First-principles data

Calculations on the (110) surface of Zn2PAt (I-42d) (8.5 Å film) with mBEEF yield an EA of 3.64 eV.

With HSE06, we obtain for the (110) surface of ScZrRuCo (F-43m) (11.2 Å film) a vacuum work function of 3.96 eV.